{"compound": "monoclinic ZrO2", "space_group": "P21/c", "system": "Cl on O's site next to N on O's site, charge +3, spin 1/2, on the O site with 3 Zr at a mean 2.09 Å and the O site with 3 Zr at a mean 2.09 Å, about C1 symmetry, nucleus: Zr with 7 O at 2.03 to 2.28 Å, 3.1 Å from the atom with the most spin", "method": "r2SCAN on HSE06 geometries", "remark": "the isotropic part is numerically unsure by about 3 MHz; the isotropic part lacks core polarization; in a test radical the isotropic part was over 25% off the all-electron value", "⁹¹Zr isotropic hyperfine coupling constant [MHz]": -18.4}
{"compound": "ordered Hf0.5Zr0.5O2", "space_group": "No. 7", "system": "substitutional F on the O site paired with substitutional Y on the Zr site (FO–YZr), polar orthorhombic phase, Hf and Zr in alternate (001) planes, charge +1, spin 1/2, on the O site with 1 Hf and 2 Zr at a mean 2.11 Å, about C1 symmetry, nucleus: Zr with 7 O at 1.99 to 2.27 Å, 3.11 Å from the atom with the most spin", "method": "DD-PBE0 on HSE06 geometries", "remark": "a lower, rearranged state exists; the isotropic part is numerically unsure by about 3 MHz; the isotropic part lacks core polarization", "⁹¹Zr isotropic hyperfine coupling constant [MHz]": 2.40}
{"compound": "hafnium oxide (HfO2)", "space_group": "No. 29", "system": "substitutional Zr on the Hf site paired with the O self-interstitial (Zr_Hf–O_i), charge +1, spin 1/2, about C1 symmetry, nucleus: Zr with 8 O at 2.05 to 2.30 Å, part of the defect, 2.2 Å from the atom with the most spin", "method": "r2SCAN on HSE06 geometries", "remark": "this charge is never the stable one; the isotropic part is numerically unsure by about 3 MHz; the electron may be partly the host's own; the isotropic part lacks core polarization; in a test radical the isotropic part was over 25% off the all-electron value", "⁹¹Zr isotropic hyperfine coupling constant [MHz]": 5.41}
{"compound": "ZrSiO4", "space_group": "I41/amd", "system": "F on O's site next to N on O's site, charge -1, spin 1/2, about Cs symmetry, nucleus: Zr with 7 O at 2.15 to 2.32 Å and 1 F at 2.26 Å, with the most spin", "method": "PBEsol on HSE06 geometries", "remark": "hardly checked against measurements for such a metal; this charge is never the stable one; much of the isotropic part may be the PAW potential's error; the isotropic part is numerically unsure by about 3 MHz; the orbital term is left out, and may be large; the isotropic part lacks core polarization", "⁹¹Zr isotropic hyperfine coupling constant [MHz]": 93.9}